formula, symmetry, system, theory, remark, result
α-cristobalite SiO₂(101) surface with 4.9 single silanol groups per nm², -, "N atom (in C4H11N2Sb; bonded to 2 C and Sb) of the adsorbed product of the step O-Sb(NMe2)2* + H → O-Sb(NMe2)(NMeCH2)* + H2 (earlier: Sb(NMe2)3 binds at O-H and loses NMe2 as HNMe2), coverage 0.61 per nm²", r²SCAN ΔSCF on r²SCAN+rVV10 geometries, "its lab check passed, but had no case like this; the product may have lower forms; less sure, as electrons probably drifted into a level that the hole pulls down", "N 1s core ionization energy (relative to the vacuum level of the surface with no adsorbate, calibrated using one experimental peak) 404.54 eV"
"O-substituted 2H-MoTe₂ (P63/mmc, 6.25% of the Te sublattice, 1.6×10²¹ dopants/cm³)", -, "bulk layered crystal, periodic array of neutral dopants, at the undoped r2SCAN+rVV10 lattice", r²SCAN+rVV10, not checked against measurements, "average relative lattice constant change expected on relaxing the supercell -0.796 %; lattice strain parallel to c on releasing the cell constraint 0.685 %; basal-plane strain upon cell relaxation -1.537 %; ratio of linear lattice strain to dopant concentration, ε/N -4.91 Å^3; calculated lattice-strain component of ΔEg upon doping 0.076 eV"
"AlEt3 adsorbed on hydroxylated bixbyite Y2O3(111), with 3.1 bridging OH per nm²", -, "coverage 0.52 per nm², intact", RPBE-D3//r²SCAN+rVV10, "not checked against measurements; counts from the monomer, though the vapour can be largely dimers", "energy of adsorption, negative when adsorption is favorable -2.45 eV"
baddeleyite-type HfO₂, -, "pair made of Sn substituting for Hf and H in an interstitial position, net spin 1 μB at charge -2 and 0 μB at charge -3", HSE06, one charge is never the lowest (negative U); the pair isn't bound at some charges; the host also self-traps holes; such values missed their lab check, "spectral width of the emission at T = 0 K (h⁺ capture, initial q = -3) 0.51 eV"
"initially bare anatase TiO2(001), after replacing 3.1 O per nm² by 2 Br each", -, "removal of one surface atom as TiBr4(g), 1.28 nm² cell", RPBE//r²SCAN+rVV10, "not checked against measurements; a rebuilt layer, which a real surface needn't reach; an upper bound; the starting surface has a lower form", "lowest-energy removal cost among the sites examined, any ligands taken off the surface 0.44 eV"
amorphous In-Ga-Zn-O (In:Ga:Zn = 1:3:6), -, "O atom (bonded to 1 Ga and 2 Zn; 2.86 Å from the defect) at two interstitial H from a split H2 (charge 0; as one H on metal and a hydroxyl; the metals nearest to either H are Zn at 1.7 Å, Zn at 1.8 Å, Ga at 2.3 Å, Zn at 2.5 Å and In at 2.7 Å)", r2SCAN, such values missed their lab check; a learned potential made the glass, ¹⁷O NMR quadrupolar coupling parameter C_Q 5.05 MHz; η (EFG) 0.67
amorphous ternary oxide containing indium and gallium in a mole ratio of 3 to 1, -, "In atom (bonded to 5 O; 2.85 Å from the defect) at an O vacancy (charge +2; the missing O was bonded to 3 In; nearest metals In at 2.5 Å, In at 2.6 Å, In at 2.9 Å, Ga at 3.1 Å and In at 3.2 Å)", HSE06 on r²SCAN geometries, "such values missed their lab check, which had only other elements; a learned potential made the glass; includes a lasting rearrangement of the glass", C_Q (e²qQ/h) of ¹¹⁵In 266 MHz
amorphous In-Ga-Zn-O (In:Ga:Zn = 2:2:1), -, "O atom (bonded to 2 In and 1 Zn; to 2 In and 2 Zn without the defect; 1.80 Å from the defect) at interstitial H (charge +1; as a hydroxyl; nearest metals In at 2.7 Å, Zn at 2.9 Å, In at 3.0 Å, Zn at 3.0 Å and In at 3.0 Å)", r2SCAN, "not checked against measurements; a learned potential made the glass; includes a lasting rearrangement of the glass; without the cell's charged background, about 0.2 eV higher per unit of positive charge; with the core hole its sign may differ", "initial-state O 1s core-level shift (CLS) from the mean O binding energy in the defect-free film -0.43 eV; initial-state contribution to the O 1s binding energy shift, referenced to the same atom with no defect present -0.26 eV"
solid Fe(C9H10BN6)2 (C9H10BN6 has SMILES c1cnn([BH-](n2cccn2)n2cccn2)c1), -, "molecular crystal, space group P42/ncm, 4 formula units per primitive cell", r²SCAN-D4//rev-vdW-DF2, "the same calculation in rev-vdW-DF2 missed its lab check on differences between like compounds; melting and decomposition are ignored; this method overstates metal-organics' vapor pressures, on average over tenfold", base-10 logarithm of the vapor pressure in Pa at 25 °C -7.1; base-10 logarithm of the vapor pressure in Pa at 175 °C 0.7; base-10 logarithm of the vapor pressure in Pa at 225 °C 2.2; base-10 logarithm of the vapor pressure in Pa at 275 °C 3.5; solid–vapour equilibrium temperature at 1 Torr 494 K
Ag atom inserted into amorphous GeSe, -, mean over cells' lowest sites, DD-PBE0 on r²SCAN geometries, "not checked against measurements; a learned potential made the glass; a charge between them is left out, as it didn't stay on the guest", transition level (+/-) above Ev 0.63 eV
H loss from SiH₃CH₃* to form SiH₂CH₃* and H* on the Si-terminated (111) facet of C54-type TiSi₂ already bearing 10.3 Cl adatoms per nm², -, 1.36 nm² cell, harmonic transition-state theory on RPBE//rev-vdW-DF2, "the surface itself rearranges; the layer rearranges into a lower form than its reference; the layer has a lower arrangement that the search missed; the barrier may be too high, as the path starts above the reactants' lowest state; counts from the reactant's rearranged layer; the top may be too high, as its layer is in a higher form than the reactant's; may include a further rebuilding of the surface; the reactant is unbound in this method, so this means little", log10 of the forward rate coefficient in s⁻¹ at 200 °C -12.5; log10 of the forward rate coefficient in s⁻¹ at 300 °C -8.4; log10 of the forward rate coefficient in s⁻¹ at 400 °C -5.5
bixbyite In₂O₃, -, "Ca substituting for In, on the In site with 6 O neighbours at a mean 2.18 Å, net spin 2 μB at charge +1 and 1 μB at charge 0", HSE06, "the same atoms are lower as another defect; the host also self-traps holes; from an extrapolated curve; such barriers missed their lab check, and real ones can be far lower", "classical hole capture barrier at charge 0 from the configuration coordinate diagram 0.09 eV; Marcus hole-capture barrier, q = 0 0.11 eV"
reaction Co(iPr-amd)2* → Co(CH3CH(CH2)NC(CH3)NCH(CH3)CH3)(iPr-amd)* + H* on Co/Si-terminated CoSi(100) precovered with 2.6 CH3 per nm², -, "1.56 nm² cell, iPr-amd: N,N'-diisopropylacetamidinate", optB88-vdW//rev-vdW-DF2, the same calculation in rev-vdW-DF2 missed its lab check on clean surfaces' barriers, "Ea,app (from the gas-phase reactant) -2.30 eV"
amorphous InGaZnO4 with 6.9 OH per nm², -, "band of the Hf-O stretch of O bonded to Hf and two Zn (mixed with the symmetric Zn-O stretch of O bonded to Hf and two Zn; one mode per cell) at the reacting site before the step O-H* + O-HfCl3* → (O)2HfCl2* + HCl (earlier: HfCl4 binds at O-H and loses Cl as HCl), 1.2 nm² cell", r²SCAN+rVV10, "not checked against measurements; one small patch, and a learned potential made the glass", out-of-plane IR intensity per cell 85 km/mol
adsorbate-free Ru(0001), -, "band of the symmetric C-H stretch of CH3 bonded to N (one mode per cell) at the reacting site after the step NMe2* → NMe* + CH3* (earlier: NMe2 is adsorbed alone), 1.0 nm² cell", PBEsol, such values missed their lab check in r2SCAN+rVV10; the product may have lower forms, harmonic frequency 2916 cm-1
"β-Si₃N₄(0001) (NH₂: 6.0/nm², NH: 6.0/nm²)", -, "reaction N-SiH2Cl* + N → N-SiHCl* + NH (hydrogen abstraction by a radical; following N-H* + SiH2Cl2 → N-SiH2Cl* + HCl; the grafted Si is bonded to one NH of the surface), 1.50 nm² cell", r²SCAN+rVV10, -, energy of the slab's highest occupied state with respect to vacuum prior to reaction -4.70 eV; slab LUMO energy relative to vacuum before the reaction step -0.74 eV; change in outward dipole moment per cell from the initial surface to the transition state -0.11 e Å
gas-phase dissociative ionization e⁻ + SiH2(NMe2) → SiH2 + NMe2⁺ (rearranged) + 2 e⁻, -, -, PBE0-D3(BJ)//ωB97X-D3(BJ), not checked against measurements, thermochemical threshold Eth(0 K) 8.96 eV
Ir(111) surface with a 1/4 ML (2×2) oxygen overlayer in fcc hollow sites, -, "Cl atom (bonded to Ir of the surface) of reacted SOCl2 (split into ClOS (on Ir and O) and Cl (on Ir)), coverage 0.98 per nm²", r²SCAN ΔSCF on r²SCAN+rVV10 geometries, other products may be lower, "Cl 2p3/2 binding energy (referenced to the Fermi level, calibrated to one measured line) 197.51 eV"
amorphous ternary oxide containing gallium and zinc in a mole ratio of 1 to 5, -, "O atom (bonded to 4 Zn; 3.00 Å from the defect) at an O vacancy (charge 0; the missing O was bonded to 4 Zn; nearest metals Zn at 1.5 Å, Zn at 1.8 Å, Zn at 1.9 Å, Zn at 2.5 Å and Zn at 3.3 Å)", LAK on r²SCAN geometries, such values missed their lab check; a learned potential made the glass, ¹⁷O NMR quadrupolar coupling parameter C_Q -1.98 MHz
alpha-Al2O3, R-3c, "Pt migration by the interstitial mechanism, path: the lowest for long-range travel, charge +2", PBEsol, a change of spin could lower the barrier; not checked against measurements, diffusion barrier 2.40 eV
wurtzite BeO, -, Au in an interstitial position, DD-RSH-CAM, "a lower state may be missing; spin-orbit coupling matters here, and is left out; the carriers may be the host's own; less sure for a partly filled d or f shell; the host's gap may be too wide; this method missed its lab check", triple donor level (3+/2+) above Ev 2.18 eV; triple donor level (3+/2+) below Ec 9.49 eV; double donor level (2+/+) above Ev 2.99 eV; double donor level (2+/+) below Ec 8.67 eV
protonolysis reaction AlFI₂(g) + HI(g) → AlI₃(g) + HF(g), -, -, ωB97M-V//ωB97X-D3(BJ), -, Eckart transmission coefficient for the highest-energy transition state at 100 °C 1; Eckart transmission coefficient for the highest-energy transition state at 200 °C 1; Eckart transmission coefficient for the highest-energy transition state at 300 °C 1; Eckart transmission coefficient for the highest-energy transition state at 400 °C 1
rutile SnO2, P42/mnm, "Au on Sn's site, net spin 1 μB at charge 0 and 2 μB at charge -1", HISS, the spin is unsure; such values missed their lab check, "spectral width of the emission at T = 0 K (h⁺ capture, initial q = -1) 0.51 eV"
aluminum diffusion in bulk face-centered cubic rhodium, -, -, PBEsol, the same calculation in r2SCAN missed its lab check, activation energy for diffusion (including any defect formation energy) 3.81 eV